GaSb (F-43m) with a substitutional cadmium concentration of 1.1×10²¹ cm⁻³ (6.25% of the gallium sublattice), ordered neutral dopants, r2SCAN+rVV10 lattice parameters of the pristine host, spin-orbit coupling neglected by r²SCAN (remark: the same calculation in HSE06 missed its lab check) -> blue shift of the absorption edge 0.663 eV, optical (conductivity) effective mass of holes 0.355 mₑ, intraband plasma frequency 2.07 eV